Compound; Symmetry; Functional; Remark; Result
W2TeSe3; P63/mmc; r2SCAN; -; "modulus of rigidity (G) 25 GPa; E 60 GPa"
GaTm2SiSe4; P-3m1; HSE06; 4f levels left out; "calculated direct band gap 1.55 eV; bandgap calculated with spin–orbit coupling (SOC) 1.33 eV"